DFT results

Compound & Symmetry & Case & Method & Computed band gap [eV] \\
\hline
La4 Mg1 O1 S6 & P6$_{3}$mc & +3% uniaxial strain along [0001], other dimensions held & PBE0 & 4.55 \\